amorphous Ga2O3, Ga atom (bonded to 5 O; to 6 O without the defect; 2.59 Å from the defect) at interstitial H (charge -1; as H on metal; nearest metals Ga at 1.6 Å, Ga at 1.7 Å, Ga at 2.5 Å, Ga at 2.6 Å and Ga at 3.2 Å)
functional: r2SCAN
remark: such values missed their lab check; a learned potential made the glass; usually not the lowest form at this charge
⁷¹Ga quadrupole coupling constant (C_Q): 16.2 MHz
electric field gradient asymmetry parameter: 0.63